Computed values

We ran LAK on LiRuF6 (space group R-3) and found that its net spin moment is 0.38 Bohr magnetons per atom.